First-principles data

We ran harmonic transition-state theory on optB88-vdW//rev-vdW-DF2 on CCHCHC* dissociation into CHCHC* and C* on Ir(111) with 3.9 preadsorbed O atoms per nm² (1.03 nm² cell) (remark: the same calculation in rev-vdW-DF2 missed its lab check on clean surfaces' barriers) and found that its log10 of the forward rate constant in s⁻¹ at 200 °C is -4.7, its log10 of the forward rate constant in s⁻¹ at 300 °C is -1.5, its log10 of the forward rate constant in s⁻¹ at 400 °C is 0.7 and its base-10 logarithm of the per-site reverse rate constant in s⁻¹ at 300 °C and unit coverages is 5.6.
When the surface step cyclo[CH(SiCl2)CHCHCHCH]* → (Cp)* + SiCl2* on the Si-terminated C54-TiSi2(111) surface is calculated with r2SCAN+rVV10//rev-vdW-DF2 (remark: not checked against measurements; the surface itself rearranges), the surface reaction energy ΔE, each adsorbate in its own cell is -0.10 eV.
We ran HSE06 on r2SCAN geometries on an O atom (bonded to 1 In and 2 Ga; 2.59 Å from the defect) at an O vacancy holding one H (charge +1; as H on metal; the missing O was bonded to 3 Ga; nearest metals Ga at 1.8 Å, Ga at 2.3 Å, Ga at 2.8 Å, Ga at 3.0 Å and Ga at 3.1 Å) in amorphous 1:4:1 indium-gallium-zinc oxide (remark: such values missed their lab check; a learned potential made the glass) and found that its ¹⁷O quadrupolar coupling constant C_Q is 6.66 MHz.
When the reaction MoOF5* + H2 → MoHF5(OH)* on amorphous TiO2 with 4.1 OH per nm², carrying the product of O-H* + MoF6 → O-MoF5* + HF (with that O pulled off the surface in the product's settled form) (1.46 nm² cell, gas at 10 Pa) is calculated with transition-state theory on r2SCAN+rVV10 (remark: not checked against measurements; one patch of a glass that a learned potential made; the precursor's own reaction is doubtful; the reference surface relaxed to a lower form; with estimated vibrations), the log10 A (s⁻¹), reaction from the adsorbed state, 250 °C is 9.3 and the log10 of the first-order rate constant for reaction of the adsorbed species, in s⁻¹, at 250 °C is -11.0.
When the gas-phase dissociative ionization e⁻ + GaF3(CO) → GaF3 + CO⁺ + 2 e⁻ is calculated with PBE0-D3(BJ)//ωB97X-D3(BJ) (remark: not checked against measurements), the thermodynamic threshold (T = 0 K) is 14.50 eV.
When Hf(NMe2)4 adsorbed on amorphous Si2N2O with 1.7 NH2, 3.4 OH and 3.4 NH per nm² (coverage 0.85 per nm², intact) is calculated with ωB97M-V//r2SCAN+rVV10 (remark: not checked against measurements; one small patch, and a learned potential made the glass; the surface is metastable, as it has a lower form), the Ead (negative values indicate attraction to the surface) is -1.36 eV.
When N–Si bond cleavage in SiN* to form N* and Si* on Ni-terminated δ-Ni2Si(100) (axis convention b < a < c) is calculated with harmonic transition-state theory on r2SCAN+rVV10//rev-vdW-DF2 (remark: the same calculation in rev-vdW-DF2 missed its lab check on barriers), the log10 of the forward rate constant in s⁻¹ at 200 °C is 1.9, the log10 of the forward rate constant in s⁻¹ at 300 °C is 3.8 and the log10 of the forward rate constant in s⁻¹ at 400 °C is 5.1.
When W migration by the interstitial mechanism in Ta2AlC (P63/mmc) is calculated with optB86b-vdW on r2SCAN geometries (remark: not checked against measurements), the migration barrier within the (001) plane is 1.00 eV, the upper bound on the migration barrier for three-dimensional diffusion is 8.71 eV and the E_sol of W at the highest saddle point (μ_W = E_bulk) is 4.10 eV.
We ran r2SCAN with HSE06 band edges on Mo_i in orthorhombic tantalum(V) nitride (remark: a lower state may be missing; less sure for a partly filled d or f shell; an unsure finite-size correction; a charge may not be stable) and found that its E(+6/+5) - E_VBM is 0.78 eV, its E_CBM - E(+6/+5) is 1.49 eV, its E(+5/+4) - E_VBM is 0.80 eV and its E_CBM - E(+5/+4) is 1.47 eV.
We ran transition-state theory on rev-vdW-DF2//r2SCAN+rVV10 on the reaction MoO2(acac)2 → C10H13MoO6* + H* (by C-H scission; MoO2(acac)2 = bis(acetylacetonato)dioxomolybdenum) at a full inhibitor layer of acetic acid (bound by AcOH → C2H3O* + O* + ½ H2; 3.9 per nm²) on Mo(110) (clean surface) (1.54 nm² cell, gas at 10 Pa) (remark: not checked against measurements; assumes that the H is carried off; with estimated vibrations) and found that its log10 of the site-normalised net rate (s⁻¹) at 150 °C, parallel reactions not considered is -24.5, its log10 of the site-normalised net rate (s⁻¹) at 250 °C, parallel reactions not considered is -17.3 and its log10 of the site-normalised net rate (s⁻¹) at 350 °C, parallel reactions not considered is -12.4.
When an O atom (neighbours Zn at 1.98 Å (which has 4 O), Zn at 2.01 Å (5 O), In at 2.13 Å (5 O), In at 2.24 Å (5 O); 2.95 Å from the defect) at an O vacancy (charge +1; the missing O was bonded to 4 In; nearest metals In at 2.2 Å, In at 2.3 Å, In at 2.4 Å, In at 2.5 Å and In at 3.2 Å) in amorphous 4:2:3 indium-gallium-zinc oxide is calculated with DFT (r2SCAN) (remark: a learned potential made the glass; it may ionize in a larger cell; this form is never the stable one in HSE06), the Ns↑ − Ns↓ in the atom's PAW sphere is 0.005 electrons and the p contribution to the atom's net spin in its projector augmented-wave (PAW) sphere is 0.033 electrons.
When Si–Si bond rupture in aqueous medium with HF2⁻ as the etching species (silicon represented by the cluster Si(SiH3)F2–SiH3) (3 further explicit waters, etchant at 1 mol/L, associative path) is calculated with ωB97M-V/C-PCM//B3LYP-D4 (remark: this method missed its lab check; in ωB97M-V/SMD it lies below a neighboring minimum, so is no barrier from that side; the vibrations don't confirm a saddle), the Gibbs energy of activation Δ‡G for TS1 measured from the isolated reactants (formation of the Si-F bond, 25 °C) is 17.5 kJ mol⁻¹.
When the surface step CH2CH(ads) → CH2C(ads) + H(ads) on CsCl-structured RuSi(110) with mixed Ru/Si termination is calculated with optB88-vdW//rev-vdW-DF2 (remark: the same calculation in rev-vdW-DF2 missed its lab check), the ETS − EIS, with the adsorbed reactant as initial state is 0.28 eV.
We ran r2SCAN+rVV10 on regular Ga–O bond near the interface between amorphous InGa3Zn2O8 and amorphous HfO2 on top of it (2.2 Å into the amorphous InGa3Zn2O8 from interface 1, total charge 0, reaction: Ga-O + NH3 → Ga-NH2 + H-O) (remark: one path at one site in one model; the products have a lower arrangement; not checked against measurements) and found that its formation energy of the final state from the neutral site and gas-phase NH3 is 0.97 eV.
When polar orthorhombic (Pca21) Hf0.5Zr0.5O2 with Ge on 6.25% of the cation sites ((001) film at -2% biaxial strain, one quasi-random Hf15Zr15Ge2O64 cell, uniform polarization reversal with the polar and spacer layers swapping roles) is calculated with HSE06 on r2SCAN+rVV10 geometries, the calculated band gap Eg (at the transition state) is 5.67 eV.
When an O atom (bonded to 4 Zn; 3.04 Å from the defect) at an O vacancy holding one H (charge +1; as H on metal; the missing O was bonded to 2 Ga and 2 Zn; nearest metals Zn at 1.8 Å, Zn at 2.0 Å, Ga at 2.5 Å, Zn at 3.0 Å and Ga at 3.0 Å) in amorphous Ga-Zn oxide (Ga:Zn = 1:1) is calculated with HSE06 on r2SCAN geometries (remark: such values missed their lab check; a learned potential made the glass), the ¹⁷O quadrupolar coupling constant C_Q is -0.66 MHz.
When the gas-phase dissociative electron attachment e⁻ + PbH4 → PbH3⁻ + H is calculated with ωB97M-V//ωB97X-D3(BJ) (remark: not checked against measurements), the thermodynamic threshold (T = 0 K) is 0.71 eV.
We ran harmonic transition-state theory on rev-vdW-DF2 on AlH2F(ads) → AlHF(ads) + H(ads) on IrAl(110) with mixed Al/Ir termination (remark: this method missed its lab check on barriers; a bond is so stretched that an adsorbate may be little more than its pieces) and found that its log10 of the forward rate constant in s⁻¹ at 200 °C is 12.9, its log10 of the forward rate constant in s⁻¹ at 300 °C is 13.0, its log10 of the forward rate constant in s⁻¹ at 400 °C is 13.1 and its base-10 logarithm of the per-site reverse rate constant in s⁻¹ at 300 °C and unit coverages is 10.1.
When a surface Al atom (bonded to 3 N, and to N of the adsorbate; 0.1 Å above the adsorbate-free surface's top heavy atom) beside intact adsorbed SiMe3(NMe2) on clean (10-10) surface of AlN (coverage 1.08 per nm²) is calculated with HSE06 ΔSCF on r2SCAN+rVV10 geometries (remark: its lab check passed, but had no case like this; at best metastable, as a reacted form is lower), the Al 2p3/2 chemical shift referenced to the substrate's own Al 2p3/2 line is 0.45 eV.
We ran DFT (r2SCAN) on tetragonal (P42/nmc) ZrO2 doped with Si on 3.12% of the cation sites, plus uncompensated vacancies on 3.12% of the O sites (stress-free, one quasi-random Zr31SiO62 cell) (remark: not checked against measurements) and found that its average ion-clamped dielectric constant ε∞ is 5.43.
We ran ωB97M-V//ωB97X-D3(BJ) on the gas-phase dissociation WF5(OSiMe3)⁺ → WF4(OSiMe3) + F⁺ (remark: not checked against measurements) and found that its E_diss at 0 K is 12.33 eV.
We ran r2SCAN+rVV10 on the ligand transfer O* + BF3 → O-BF2* + F*, which hands F to a top Al atom (originally bonded to 3 O) on bare amorphous Al2O3 surface (1.11 nm² cell) (remark: one patch of a glass that a learned potential made) and found that its length of the newly formed F-Al bond in the product is 1.66 Å and its length of the newly formed B-O bond in the product is 1.36 Å.
When CH3CNC on the (111) surface of rhodium is calculated with r2SCAN+rVV10//rev-vdW-DF2 (remark: the same calculation in rev-vdW-DF2 missed its lab check; the slab's lower magnetic state isn't used), the formation energy relative to CH4(g), NH3(g) and H2(g) is 4.11 eV.
We ran PBE0-D3(BJ) on the gas-phase reaction AsH2(NHtBu) → AsH + tBuNH2 and found that its absolute wavenumber of the transition state's imaginary normal mode is 1513 cm⁻¹, its transition-state As-H bond length (bond being broken) is 1.655 Å, its transition-state As-N bond length (bond being broken) is 2.021 Å and its transition-state N-H bond length (bond being formed) is 1.367 Å.